Ni₄Pt₃ (space group #166) by r2SCAN, from the Fermi surface -> mean plasma frequency 6.52 eV